DFT results

PBEsol ΔSCF on r2SCAN+rVV10 geometries run on bare W(110), surface W atom (bonded to H and 10 W, and to C and Zr of the adsorbate; level with the adsorbate-free surface's top heavy atom) beside reacted Zr(NMe2)4 (split into C8H23N4Zr (on W) and H (on W)), coverage 0.88 per nm² (remark: its lab check passed, but had no case like this; other products may be lower) finished: W 4f7/2 BE (vs. EF, one-point calibration to experiment) = 31.17 eV, tungsten 4f7/2 core-electron binding energy shift (ΔCEBE) from the same level in the substrate = -0.22 eV